Computed values

dried non-crystalline SiO2 with strained, surface-exposed Si and free OH at an areal density of 1.4 nm⁻², O atom (in C5HF6O2; bonded to C, and to Si of the surface) of reacted hexafluoroacetylacetone (enol) (split into C5HF6O2 (on Si) and H (on O)), coverage 0.69 × 10¹⁴ cm⁻² | r²SCAN ΔSCF on r²SCAN+rVV10 geometries (remark: its lab check passed, but had no case like this; one small patch, and a learned potential made the glass; the surface is metastable, as it has a lower form; other products may be lower) | EB(O 1s) (adsorbate-free surface E_vac = 0, calibrated to one experimental line): 539.43 eV | binding energy offset of the oxygen 1s photoemission peak from the substrate's own peak: 1.26 eV | ΔBE_initial(O 1s) vs. substrate peak: 1.37 eV | O 1s XPS shift due to final-state effects, measured from the substrate's own peak: -0.11 eV
clean m-HfO2(-111), surface O atom (bonded to 2 Hf, and to C of the adsorbate; level with the adsorbate-free surface's top heavy atom) beside intact adsorbed CO2, coverage 0.76 × 10¹⁴ cm⁻² | PBEsol ΔSCF on r²SCAN+rVV10 geometries (remark: its lab check passed, but had no case like this) | EB(O 1s) (adsorbate-free surface E_vac = 0, calibrated to one experimental line): 537.20 eV | binding energy offset of the oxygen 1s photoemission peak from the substrate's own peak: 1.55 eV
amorphous InGaZnO4 with 6.9 OH per nm², surface O atom (bonded to H and Ga, and to W of the adsorbate; donating an H bond to O; 1.4 Å below the adsorbate-free surface's top heavy atom) beside the adsorbed product of the step O-H* + WF6 → O-WF5* + HF, coverage 0.86 per nm² | HSE06 ΔSCF on r²SCAN+rVV10 geometries (remark: its lab check passed, but had no case like this; one small patch, and a learned potential made the glass; the surface is metastable, as it has a lower form; the product may have lower forms) | EB(O 1s) (adsorbate-free surface E_vac = 0, calibrated to one experimental line): 537.24 eV | binding energy offset of the oxygen 1s photoemission peak from the substrate's own peak: 2.71 eV
α-Al2O3 (0001) (hydroxylated, bridging OH: 15.3 nm⁻²), surface O atom (bonded to 2 Al, and to Ga of the adsorbate; accepting an H bond from O; level with the adsorbate-free surface's top heavy atom) beside the adsorbed product of the step O-H* + GaMe3 → O-GaMe2* + CH4, coverage 0.73 × 10¹⁴ cm⁻² | HSE06 ΔSCF on r²SCAN+rVV10 geometries (remark: its lab check passed, but had no case like this; the product may have lower forms) | EB(O 1s) (adsorbate-free surface E_vac = 0, calibrated to one experimental line): 533.87 eV | binding energy offset of the oxygen 1s photoemission peak from the substrate's own peak: -0.29 eV
clean m-ZrO2(-111), surface O atom (bonded to 2 Zr, and to Cl of the adsorbate; 0.1 Å above the adsorbate-free surface's top heavy atom) beside reacted Cl2 (split into Cl (on O) and Cl (on Zr)), coverage 0.75 × 10¹⁴ cm⁻² | HSE06 ΔSCF on r²SCAN+rVV10 geometries (remark: its lab check passed, but had no case like this; other products may be lower; less sure, as electrons probably drifted into a level that the hole pulls down) | EB(O 1s) (adsorbate-free surface E_vac = 0, calibrated to one experimental line): 537.41 eV | binding energy offset of the oxygen 1s photoemission peak from the substrate's own peak: 2.23 eV
dimerized Si(100) (2×1) fully covered by OH/H pairs, one per dimer, with the OH groups in line along one side of the row, O atom (bonded to 2 Si of the surface) of reacted MeSO3H (split into CH4O2S (with no bond to the surface) and O (on Si)), coverage 0.85 × 10¹⁴ cm⁻² | HSE06 ΔSCF on r²SCAN+rVV10 geometries (remark: its lab check passed, but had no case like this; other products may be lower) | EB(O 1s) (adsorbate-free surface E_vac = 0, calibrated to one experimental line): 535.64 eV
O(2×1)/Mo(110) with threefold-hollow adsorption at θ_O = 0.5, O atom (in CH3O3S; bonded to S, and to 2 Mo of the surface) of reacted MeSO3H (split into CH3O3S (on Mo) and H (on O)), coverage 0.89 × 10¹⁴ cm⁻² | RPBE ΔSCF on r²SCAN+rVV10 geometries (remark: its lab check passed, but had no case like this; other products may be lower) | O 1s BE (vs. EF, one-point calibration to experiment): 532.47 eV
bare NiSi(010), in the setting Pnma, whose b is the shortest axis, O atom (bonded to Ru, and to Si of the surface; one of 3 alike) of intact adsorbed RuO4, coverage 0.89 per nm² | r²SCAN ΔSCF on r²SCAN+rVV10 geometries (remark: its lab check passed, but had no case like this; the thin slab distorts; the surface is metastable, as it has a lower form; partly dissociated, with a bond stretched by over 18%; at best metastable, as a reacted form is lower) | O 1s BE (vs. EF, one-point calibration to experiment): 529.20 eV